Simulation summary

Q: What does PBEsol Born charges give for the cell's unreacted Si-H bonds (2, held in place) around the step N-H* + MoO2Cl2 → N-MoO2Cl* + HCl on Si(100)-(2×1), with one NH2 and one H on each dimer, and every NH2 on the same side of the row (1.2 nm² cell) (remark: not checked against measurements; the product may have lower forms; rough, from few k-points)?
A: The ΣI_IR of their stretches (after the step, E ∥ surface normal) is 19 km/mol.